{"compound": "Hf₃ZrC₂N₂", "space_group": "Pmm2", "system": "neutral vacant hafnium site (site 2 of 3), 32-atom supercell, referenced to the pure elements", "method": "DFT (PBEsol)", "defect formation energy [eV]": 5.54}
{"compound": "GaAlNAs", "space_group": "R3m", "method": "DFT (LDA)", "average DOS within approximately ±0.2 eV of the Fermi level [states/eV per atom]": 0.156, "mean magnitude of the group velocity on the Fermi surface [10⁵ m/s]": 4.791}
{"compound": "CaCu₂Si₂", "space_group": "I4/mmm", "system": "(100)-oriented surface, 4.1 Å thick film", "method": "DFT (r2SCAN)", "average DOS within approximately ±0.2 eV of the Fermi level [states/eV per atom]": 0.540}
{"compound": "orthorhombic GeS", "space_group": "Pnma", "system": "sheet, 2 layers", "method": "optB88-vdW", "cleavage energy E_cl [J m⁻²]": 0.58}
{"compound": "InAl₅N₆", "space_group": "Cm", "system": "neutral vacant aluminum site (site 3 of 5), periodic cell with 24 atoms", "method": "DFT (r2SCAN)", "remark": "doubtful", "total magnetization of the cell [Bohr magnetons]": 2.999}
{"compound": "MoGeSi", "space_group": "I4mm", "system": "(110)-oriented surface, 9.3 Å thick film", "method": "DFT (PBE)", "E_surf [J m⁻²]": 1.88}
{"compound": "WMo₂C₃", "space_group": "P-6m2", "system": "chromium-for-tungsten substitution, substituted fraction x = 1/4", "method": "DFT (r2SCAN)", "average DOS within approximately ±0.4 eV of the Fermi level [states/eV per atom]": 0.206}
{"compound": "HfMoN₂", "space_group": "P-6m2", "system": "neutral hafnium-on-molybdenum antisite defect, periodic cell with 36 atoms", "method": "DFT (PBEsol)", "average outward movement of the atoms coordinating the defect site [Å]": 0.050, "max. displacement of host atoms [Å]": 0.055}
{"compound": "TiVSi₄", "space_group": "F222", "method": "DFT (PBEsol)", "average volume per atom [Å³ per atom]": 13.1}
{"compound": "4H-silicon carbide", "system": "boron-for-silicon substitution (site 2 of 2), substituted fraction x = 1/16", "method": "r²SCAN+D3(BJ)", "remark": "doubtful: it includes the strain energy of another functional's geometry", "substitution energy E_sub [eV]": 2.68}
{"compound": "AlCu", "system": "slab cut parallel to the (11-20) plane, approximately 8 Å thick, {110} in cubic notation, with platinum replacing the outermost copper", "method": "DFT (PBEsol)", "remark": "doubtful", "average DOS within approximately ±0.2 eV of the Fermi level [states/eV per atom]": 0.348}
{"compound": "In₈PAs₇", "space_group": "R3", "system": "neutral arsenic-on-indium antisite defect (site 1 of 4), 32-atom supercell, referenced to the pure elements", "method": "TPSS", "remark": "doubtful: it includes the strain energy of another functional's geometry", "defect formation energy [eV]": 0.98}
{"compound": "VSe2", "system": "As substituting for Se in a sheet, 7.14% As", "method": "DFT (PBE)", "remark": "doubtful", "WF [eV]": 5.11}
{"compound": "LuRuB₄", "space_group": "Pbam", "system": "carbon-for-boron substitution (site 1 of 4), dopant: C, 3.12%", "method": "DFT (r2SCAN)", "lattice parameter a [Å]": 5.880, "unit cell dimension b [Å]": 11.35, "unit-cell parameter c [Å]": 3.508, "average distance from the dopant site to its 3 nearest neighbors [Å]": 1.739, "ΔV/V (per-atom volumes) [%]": -0.397}
{"compound": "W₂Se₃S", "space_group": "Cm", "method": "PET-OMat-S+D3(BJ) (machine-learned potential)", "average volume per atom [Å³ per atom]": 19.4}
{"compound": "WSTe", "space_group": "P6₃mc", "method": "vdW-DF-cx", "calculated minimum direct energy gap [eV]": 1.463}
{"compound": "Sc₂InN₃", "space_group": "Immm", "system": "neutral vacant scandium site, 30-atom supercell, referenced to the pure elements", "method": "DFT (LDA)", "remark": "doubtful: it includes the strain energy of another functional's geometry", "defect formation energy [eV]": 9.60}
{"compound": "SiO2", "space_group": "Pna21", "experiment": "SiO2 (phase not stated): band gap = 9.0 eV (300 K)", "method": "HSE06@PBE", "calculated band gap E_g [eV]": 7.51}
{"compound": "Ag2CuIn", "space_group": "I-4m2", "system": "(100) surface, 8.1 Å film", "method": "DFT (PBEsol)", "E_surf [J m⁻²]": 1.08}
{"compound": "Ti₅VC₆", "space_group": "C2/m", "system": "(010)-oriented surface, 4.5 Å thick film", "method": "DFT (r2SCAN)", "remark": "doubtful: it includes the strain energy of another functional's geometry", "E_surf [J m⁻²]": 3.88}
{"compound": "CaPb₃I₈", "space_group": "P-3m1", "method": "r²SCAN+rVV10", "incompressibility [GPa]": 14}
{"compound": "Ba2ZrSnO6", "space_group": "P4/mmm", "system": "neutral O vacancy (next to 2 Zr), 30-atom cell", "method": "DFT (PBEsol)", "average outward movement of the atoms coordinating the defect site [Å]": -0.001, "max. displacement of host atoms [Å]": 0.062}
{"compound": "CaMnCoP₂", "space_group": "I-4m2", "method": "DFT (PBEsol)", "lattice parameter a [Å]": 3.796, "unit-cell parameter c [Å]": 9.733, "density [g cm⁻³]": 5.114, "average nearest-neighbor distance [Å]": 2.355, "shortest nearest-neighbor distance [Å]": 2.195}
{"compound": "InGaSe2", "space_group": "P3m1", "system": "sheet, 4 layers", "method": "HSE06@PBE", "E_vac − E_VBM [eV]": 5.75}